DFT results

Q: What does PBE give for Ta2IrB3 (Cmcm)?
A: The formation energy is -0.64 eV/atom.

Q: What does PBE+U give for Sr2FeSiO6 (Fm-3m)?
A: The formation energy is -2.61 eV/atom.